alpha-BiB3O6 (C2), holes by HSE06 + SOC → Seebeck coefficient at 900 K (doping 1e+18 per cm³) 755 μV/K, Seebeck coefficient at 900 K (doping 1e+19 per cm³) 557 μV/K, Seebeck coefficient at 900 K (doping 1e+20 per cm³) 359 μV/K, Seebeck coefficient at 900 K (doping 1e+21 per cm³) 170 μV/K
HfIr3B4 (P63/m), p-type transport by r2SCAN + SOC (remark: The undoped crystal's own electrons and holes change the coefficient by 10 μV/K or more up to 10²¹ per cm³ at 300 K, up to 10²¹ at 600 K and up to 10²¹ at 900 K, and the second set's often at heavier doping and lower temperature too. Those values, of which some even have their sign reversed, hang on the overlap, and on giving electrons and holes the same relaxation time. r2SCAN can close a real gap. HSE06 gives these bands no gap) → Seebeck coefficient at 900 K (doping 1e+18 per cm³) 0 μV/K, Seebeck coefficient at 900 K (doping 1e+19 per cm³) 0 μV/K, Seebeck coefficient at 900 K (doping 1e+20 per cm³) -1 μV/K, Seebeck coefficient at 900 K (doping 1e+21 per cm³) -9 μV/K